At the transition-state theory on rev-vdW-DF2//r²SCAN+rVV10 (no better than guessing on published processes) level, the initial uptake of tricarbonyl(trimethylenemethane)ruthenium after the inhibitor benzenethiol (100 Pa; a layer with a one-molecule gap in each cell wherever it stays) on bare Ru(0001) surface versus a methylated amorphous SiO₂ surface used to model SiOCH, with 2.8 Si-CH₃ and 1.4 OH per nm² (precursor supplied at 10 Pa) (remark: this method missed its lab check on sticking probabilities; first steps on ideal surfaces, not a film's selectivity; one patch of a glass that a learned potential made; the slab may have a lower form; this approach missed its lab check on selectivity; uptake on Ru(0001) may be too high; uptake on SiOCH may be too low) shows a log10 of the uptake rate on Ru(0001) over that on SiOCH (150 °C) of 11.3.